Simulation summary

[ωB97M-V/SMD//B3LYP-D4 with no outer waters] the aqueous conversion of [Sn(OH)(H2O)5]³⁺ (octahedral, singlet) to [Sn(OH)(H2O)6]³⁺ (pentagonal bipyramidal, singlet), balanced by liquid water (remark: not checked against measurements): standard Gibbs energy difference (products − reactants) at 25 °C = 6.0 kJ mol⁻¹
[r2SCAN-D4/SMD//B3LYP-D4 with no outer waters] the aqueous conversion of [Ta(C4H4O6)(OH)3(H2O)] (distorted octahedral, singlet, ligand bound by 1 alcohol O and 1 carboxyl O, protonated at alcohol O and carboxyl O) to [Ta(C4H3O6)(OH)2(H2O)] (octahedral, singlet, ligand bound by 1 alcohol O and 2 carboxyl O, protonated at alcohol O), balanced by liquid water; ligand, in any protonation state: L-tartrate (remark: not checked against measurements): standard Gibbs energy difference (products − reactants) at 25 °C = 38.5 kJ mol⁻¹
[PBE0-D3(BJ)/SMD//B3LYP-D4 with no outer waters] the aqueous conversion of [Zn(C2H2N3)(H2O)5]⁺ (octahedral, singlet, ligand bound by 1 ring N) to [Zn(C2H2N3)(H2O)4]⁺ (trigonal bipyramidal, singlet, ligand bound by 1 ring N), balanced by liquid water; ligand, in any protonation state: 1,2,3-triazole (remark: not checked against measurements): standard Gibbs energy difference (products − reactants) at 25 °C = -0.8 kJ mol⁻¹
[PBE0-D3(BJ)/SMD//B3LYP-D4 with no outer waters] the aqueous conversion of [Mo(OH)5(H2O)]⁻ (distorted octahedral, triplet) to [Mo(OH)5]⁻ (trigonal bipyramidal, triplet), balanced by liquid water (remark: not checked against measurements): standard Gibbs energy difference (products − reactants) at 25 °C = -18.9 kJ mol⁻¹
[ωB97M-V/SMD//B3LYP-D4 with 12 explicit outer waters and a learned potential's vibrations] aqueous conversion of [CaF(OH)(H2O)5] (capped trigonal prismatic, singlet) to [CaF(OH)(H2O)5] (capped octahedral, singlet) (remark: not checked against measurements; unsure by about 10 kJ/mol): standard Gibbs energy difference (products − reactants) at 25 °C = 17.0 kJ mol⁻¹
[ωB97M-V/SMD//B3LYP-D4 with no outer waters] aqueous conversion of [Hg(C2O4)(H2O)3] (distorted square pyramidal, singlet, ligand bound by 2 carboxyl O) to [Hg(C2HO4)(OH)] (linear, singlet, ligand bound by 1 carboxyl O, protonated at carboxyl O), balanced by liquid water; ligand, in any protonation state: oxalate (remark: not checked against measurements): standard Gibbs energy difference (products − reactants) at 25 °C = -2.5 kJ mol⁻¹
[LC-ωPBE-D3(BJ)/SMD//B3LYP-D4 with no outer waters] the aqueous conversion of [NiCl2(H2O)4] (octahedral, triplet) to [NiCl2(H2O)3] (square pyramidal, triplet), balanced by liquid water (remark: not checked against measurements): standard Gibbs energy difference (products − reactants) at 25 °C = 10.9 kJ mol⁻¹
[r2SCAN-D4/SMD//B3LYP-D4 with no outer waters] the aqueous conversion of [Ti(C6H7O7)(OH)(H2O)3]²⁺ (distorted octahedral, singlet, ligand bound by 1 alcohol O and 1 carboxyl O, protonated at carboxyl O ×3) to [Ti(C6H8O7)(OH)2(H2O)3]²⁺ (octahedral, singlet, ligand bound by 1 carboxyl O, protonated at alcohol O and carboxyl O ×3), balanced by liquid water; ligand, in any protonation state: citrate (remark: not checked against measurements): standard Gibbs energy difference (products − reactants) at 25 °C = 33.8 kJ mol⁻¹
[LC-ωPBE-D3(BJ)/SMD//B3LYP-D4 with no outer waters] aqueous-phase transformation of the distorted octahedral complex [TiF₂(OH)₂(H₂O)₂] into the trigonal bipyramidal complex [TiF₂(OH)₂(H₂O)] (both singlets), balancing H2O in the liquid state (remark: not checked against measurements): standard Gibbs energy difference (products − reactants) at 25 °C = 1.0 kJ mol⁻¹
[PBE0-D3(BJ)/SMD//B3LYP-D4 with no outer waters] aqueous conversion of [Zn(C2H5O7P2)(H2O)4]⁻ (octahedral, singlet, ligand bound by 2 phosphoryl O, protonated at alcohol O and phosphoryl O) to [Zn(C2H5O7P2)(H2O)3]⁻ (trigonal bipyramidal, singlet, ligand bound by 2 phosphoryl O, protonated at alcohol O and phosphoryl O), balanced by liquid water; ligand, in any protonation state: 1-hydroxyethane-1,1-diphosphonate (remark: not checked against measurements): standard Gibbs energy difference (products − reactants) at 25 °C = 3.6 kJ mol⁻¹
[LC-ωPBE-D3(BJ)/SMD//B3LYP-D4 with no outer waters] aqueous conversion of [Ce(OH)(H2O)7]³⁺ (dodecahedral, singlet) to [Ce(OH)(H2O)8]³⁺ (tricapped trigonal prismatic, singlet), balancing H2O in the liquid state (remark: not checked against measurements): standard Gibbs energy difference (products − reactants) at 25 °C = 21.2 kJ mol⁻¹
[LC-ωPBE-D3(BJ)/SMD//B3LYP-D4 with no outer waters] aqueous conversion of [Sc(H2O)7]³⁺ (capped octahedral, singlet) to [Sc(H2O)6]³⁺ (octahedral, singlet), balancing H2O in the liquid state (remark: not checked against measurements): standard Gibbs energy difference (products − reactants) at 25 °C = -10.1 kJ mol⁻¹
[LC-ωPBE-D3(BJ)/SMD//B3LYP-D4 with no outer waters] aqueous conversion of [Ga(C2H8N2)(H2O)4]³⁺ (octahedral, singlet, ligand bound by 2 amine N) to [Ga(C2H9N2)(OH)(H2O)4]³⁺ (octahedral, singlet, ligand bound by 1 amine N, protonated at amine N), balanced by liquid water; ligand, in any protonation state: ethylenediamine (remark: not checked against measurements): standard Gibbs energy difference (products − reactants) at 25 °C = 14.1 kJ mol⁻¹
[r2SCAN-D4/SMD//B3LYP-D4 with no outer waters] aqueous conversion of [Fe(C3H5NO2S)(H2O)3]⁺ (octahedral, sextet, ligand bound by 1 amine N, 1 carboxyl O and 1 thiol S) to [Fe(C3H6NO2S)(OH)(H2O)2]⁺ (trigonal bipyramidal, sextet, ligand bound by 1 carboxyl O and 1 thiol S, protonated at amine N), balanced by liquid water; ligand, in any protonation state: L-cysteinate (remark: not checked against measurements; a ligand is largely a radical, so the oxidation state is only formal): standard Gibbs energy difference (products − reactants) at 25 °C = 18.7 kJ mol⁻¹
[PBE0-D3(BJ)/SMD//B3LYP-D4 with no outer waters] aqueous conversion of [In(C2H7NO)(OH)(H2O)3]²⁺ (distorted octahedral, singlet, ligand bound by 1 alcohol OH and 1 amine N, protonated at coordinated alcohol O) to [In(C2H8NO)(OH)2(H2O)3]²⁺ (octahedral, singlet, ligand bound by 1 alcohol OH, protonated at amine N and coordinated alcohol O), balanced by liquid water; ligand, in any protonation state: ethanolamine (remark: not checked against measurements): standard Gibbs energy difference (products − reactants) at 25 °C = 8.2 kJ mol⁻¹
[r2SCAN-D4/SMD//B3LYP-D4 with no outer waters] the aqueous conversion of [Fe(C10H12N2O8)(H2O)]⁻ (pentagonal bipyramidal, sextet, ligand bound by 2 amine N and 4 carboxyl O) to [Fe(C10H12N2O8)]⁻ (octahedral, sextet, ligand bound by 2 amine N and 4 carboxyl O), balanced by liquid water; ligand, in any protonation state: ethylenediaminetetraacetate (remark: not checked against measurements; a ligand is largely a radical, so the oxidation state is only formal): standard Gibbs energy difference (products − reactants) at 25 °C = -3.9 kJ mol⁻¹
[r2SCAN-D4/SMD//B3LYP-D4 with no outer waters] aqueous conversion of [Ce(HO2)2(OH)(H2O)4] (roughly square antiprismatic, doublet, ligand bound by 2 O and 1 OH, protonated at O and coordinated O) to [Ce(HO2)2(OH)(H2O)] (trigonal prismatic, doublet, ligand bound by 2 O and 2 OH, protonated at coordinated O ×2), balanced by liquid water; ligand, in any protonation state: peroxide (remark: not checked against measurements; Ce's f orbital was held fixed, which can move it by several kJ/mol): standard Gibbs energy difference (products − reactants) at 25 °C = -7.4 kJ mol⁻¹
[LC-ωPBE-D3(BJ)/SMD//B3LYP-D4 with no outer waters] aqueous conversion of [Cu(C7H4O3)(H2O)4] (octahedral, doublet, ligand bound by 1 carboxyl O and 1 phenolic O) to [Cu(C7H4O3)(H2O)2] (square planar, doublet, ligand bound by 1 carboxyl O and 1 phenolic O), balanced by liquid water; ligand, in any protonation state: salicylate (remark: not checked against measurements): standard Gibbs energy difference (products − reactants) at 25 °C = -9.5 kJ mol⁻¹
[ωB97M-V/SMD//B3LYP-D4 with no outer waters] aqueous conversion of [Cr(HPO4)(H2O)5]⁺ (octahedral, quartet, ligand bound by 1 phosphoryl O, protonated at phosphoryl O) to [Cr(H2PO4)(OH)(H2O)4]⁺ (octahedral, quartet, ligand bound by 1 phosphoryl O, protonated at phosphoryl O ×2), balanced by liquid water; ligand, in any protonation state: phosphate (remark: not checked against measurements): standard Gibbs energy difference (products − reactants) at 25 °C = -4.0 kJ mol⁻¹
[LC-ωPBE-D3(BJ)/SMD//B3LYP-D4 with no outer waters] aqueous conversion of [TeO2(OH)4]²⁻ (octahedral, singlet) to [TeO4]²⁻ (tetrahedral, singlet), balancing H2O in the liquid state (remark: not checked against measurements): standard Gibbs energy difference (products − reactants) at 25 °C = -13.5 kJ mol⁻¹
[r2SCAN-D4/SMD//B3LYP-D4 with no outer waters] the aqueous conversion of [Mg(C2H4NO2)(H2O)4]⁺ (octahedral, singlet, ligand bound by 1 amine N and 1 carboxyl O) to [Mg(C2H4NO2)(H2O)3]⁺ (trigonal bipyramidal, singlet, ligand bound by 1 amine N and 1 carboxyl O), balanced by liquid water; ligand, in any protonation state: glycinate (remark: not checked against measurements): standard Gibbs energy difference (products − reactants) at 25 °C = 15.5 kJ mol⁻¹
[PBE0-D3(BJ)/SMD//B3LYP-D4 with no outer waters] aqueous conversion of [Zn(C2H3N3)2(H2O)4]²⁺ (octahedral, singlet, ligand bound by 2 ring N, protonated at ring N ×2) to [Zn(C2H3N3)2(H2O)2]²⁺ (tetrahedral, singlet, ligand bound by 2 ring N, protonated at ring N ×2), balanced by liquid water; ligand, in any protonation state: 1,2,4-triazole (remark: not checked against measurements): standard Gibbs energy difference (products − reactants) at 25 °C = -8.4 kJ mol⁻¹
[ωB97M-V/SMD//B3LYP-D4 with 12 explicit outer waters and a learned potential's vibrations] aqueous conversion of [Ge(C3H3O4)(OH)3(H2O)] (trigonal bipyramidal, singlet, ligand bound by 1 carboxyl O, protonated at carboxyl O) to [Ge(C3H3O4)(OH)3] (tetrahedral, singlet, ligand bound by 1 carboxyl O, protonated at carboxyl O), balanced by liquid water; ligand, in any protonation state: malonate (remark: not checked against measurements; unsure by about 10 kJ/mol): standard Gibbs energy difference (products − reactants) at 25 °C = 26.0 kJ mol⁻¹
[PBE0-D3(BJ)/SMD//B3LYP-D4 with no outer waters] the aqueous conversion of [VOF3(H2O)]⁻ (distorted trigonal bipyramidal, doublet) to [VOF3(H2O)2]⁻ (octahedral, doublet), balanced by liquid water (remark: not checked against measurements): standard Gibbs energy difference (products − reactants) at 25 °C = 17.9 kJ mol⁻¹
[ωB97M-V/SMD//B3LYP-D4 with no outer waters] aqueous conversion of [Fe(NH3)(H2O)5]²⁺ (octahedral, quintet) to [Fe(NH3)(H2O)4]²⁺ (trigonal bipyramidal, quintet), balancing H2O in the liquid state (remark: not checked against measurements): standard Gibbs energy difference (products − reactants) at 25 °C = 13.5 kJ mol⁻¹
[PBE0-D3(BJ)/SMD//B3LYP-D4 with no outer waters] aqueous conversion of [NbO(H3SiO4)(OH)3(H2O)]⁻ (distorted octahedral, singlet, ligand bound by 1 O, protonated at O ×3) to [NbO(H3SiO4)(OH)3]⁻ (trigonal bipyramidal, singlet, ligand bound by 1 O, protonated at O ×3), balanced by liquid water; ligand, in any protonation state: silicate (remark: not checked against measurements): standard Gibbs energy difference (products − reactants) at 25 °C = -12.1 kJ mol⁻¹
[ωB97M-V/SMD//B3LYP-D4 with no outer waters] aqueous conversion of [Zn(HO2)(OH)(H2O)3] (distorted trigonal bipyramidal, singlet, ligand bound by 1 O, protonated at O) to [Zn(HO2)(OH)(H2O)2] (tetrahedral, singlet, ligand bound by 1 O, protonated at O), balanced by liquid water; ligand, in any protonation state: peroxide (remark: not checked against measurements): standard Gibbs energy difference (products − reactants) at 25 °C = -4.7 kJ mol⁻¹
[PBE0-D3(BJ)/SMD//B3LYP-D4 with no outer waters] aqueous conversion of [RuF2(OH)2(H2O)2]⁻ (octahedral, doublet) to [RuF2(OH)2]⁻ (square planar, quartet), balancing H2O in the liquid state (remark: not checked against measurements): standard Gibbs energy difference (products − reactants) at 25 °C = -29.6 kJ mol⁻¹
[PBE0-D3(BJ)/SMD//B3LYP-D4 with no outer waters] aqueous conversion of [Ti(OH)4(H2O)2] (distorted octahedral, singlet) to [Ti(OH)4] (tetrahedral, singlet), balancing H2O in the liquid state (remark: not checked against measurements): standard Gibbs energy difference (products − reactants) at 25 °C = -31.7 kJ mol⁻¹
[ωB97M-V/SMD//B3LYP-D4 with no outer waters] aqueous conversion of [Te(C6H5O7)(OH)4]⁻ (octahedral, singlet, ligand bound by 1 alcohol O and 1 carboxyl O, protonated at carboxyl O) to [TeO(C6H6O7)(OH)3]⁻ (octahedral, singlet, ligand bound by 1 alcohol O and 1 carboxyl O, protonated at carboxyl O ×2), balanced by liquid water; ligand, in any protonation state: citrate (remark: not checked against measurements): standard Gibbs energy difference (products − reactants) at 25 °C = 1.4 kJ mol⁻¹
[LC-ωPBE-D3(BJ)/SMD//B3LYP-D4 with no outer waters] aqueous conversion of [In(C4H4O6)(H2O)4]⁺ (octahedral, singlet, ligand bound by 1 alcohol O and 1 carboxyl O, protonated at alcohol O and carboxyl O) to [In(C4H4O6)(H2O)3]⁺ (octahedral, singlet, ligand bound by 1 alcohol OH and 2 carboxyl O, protonated at alcohol O and coordinated alcohol O), balanced by liquid water; ligand, in any protonation state: L-tartrate (remark: not checked against measurements): standard Gibbs energy difference (products − reactants) at 25 °C = -6.0 kJ mol⁻¹
[r2SCAN-D4/SMD//B3LYP-D4 with no outer waters] aqueous conversion of [Zr(C6H5O7)(OH)(H2O)4] (square antiprismatic, singlet, ligand bound by 1 alcohol O and 2 carboxyl O, protonated at carboxyl O) to [Zr(C6H5O7)(OH)(H2O)3] (capped octahedral, singlet, ligand bound by 1 alcohol O and 2 carboxyl O, protonated at carboxyl O), balanced by liquid water; ligand, in any protonation state: citrate (remark: not checked against measurements): standard Gibbs energy difference (products − reactants) at 25 °C = -3.9 kJ mol⁻¹